| Compound | System | Theory | Remark | Shortest bond length In-O [Å] | Longest bond length In-O [Å] |
|---|---|---|---|---|---|
| hydroxylated bixbyite In₂O₃(111) surface with 3.4 bridging OH groups per nm² | surface In atom (bonded to 6 O; 1.7 Å below the adsorbate-free surface's top heavy atom) beside reacted HCl (split into Cl (on In) and H (on O)), at a coverage of 0.56/nm² | r2SCAN+rVV10 | other products may be lower | 2.11 | 2.30 |